DFT results

| Crystal | Symmetry | Functional | Shear modulus [GPa] | Young's modulus [GPa] | Poisson ratio | Density [g/cm³] | Hydrostatic bulk modulus [GPa] | Universal anisotropy index |
|---|---|---|---|---|---|---|---|---|
| FeCo3Al4 | P4/mmm | r²SCAN | 119 | 287 | 0.21 | 6.06 | 162 | 0.31 |
| Mg2FeCo3 | R-3m | r²SCAN | 66.6 | 169 | 0.27 | 5.74 | 120 | 0.17 |
| ScZrRhZn | P4mm | r²SCAN | 38.1 | 103 | 0.36 | 7.12 | 120 | 2.1 |
| CaMgAl | Imma | r²SCAN | 32.5 | 78.1 | 0.20 | 2.08 | 43.4 | 0.15 |
| C22H28N2O4 | P-1 | r2SCAN+rVV10 | 6.3 | 16.5 | 0.30 | 1.36 | 12.9 | 7.5 |
| Sc2Zr3NbN6 | C2/m | r²SCAN | 167 | 411 | 0.23 | 6.48 | 254 | 0.16 |
| Chevrel phase LiMo6Se8 | - | r²SCAN | 11.0 | 30.5 | 0.39 | 6.43 | 42.9 | 18 |
| Ti2PdCuGa2 | P-6m2 | r²SCAN | 70.8 | 182 | 0.29 | 7.51 | 140 | 0.23 |
| Ba2Sn3Bi2 | C2/m | r2SCAN+rVV10 | 7.2 | 20.2 | 0.40 | 7.19 | 33.0 | 8.2 |
| Ba6TeSe5 | C2/m | r2SCAN+rVV10 | 22.5 | 56.7 | 0.26 | 5.00 | 38.9 | 1.2 |
| AlSbO4 | I41md | r²SCAN | 131 | 328 | 0.25 | 5.76 | 219 | 0.96 |
| SrCaCr2O8 | I-4m2 | r²SCAN | 24.9 | 67.0 | 0.34 | 3.42 | 70.4 | 8.2 |
| AgMg2InSe4 | Cm | r2SCAN+rVV10 | 14.0 | 38.3 | 0.36 | 4.56 | 47.0 | 0.15 |
| Ba2Au3Zn4In | P-4m2 | r²SCAN | 14.7 | 40.7 | 0.39 | 8.89 | 59.6 | 1.7 |
| SmRh2Ge2 | I4/mmm | r²SCAN | 73.4 | 188 | 0.28 | 9.38 | 141 | 0.22 |
| ZrAu5 | P-62m | r²SCAN | 34.7 | 96.7 | 0.39 | 16.5 | 150 | 0.85 |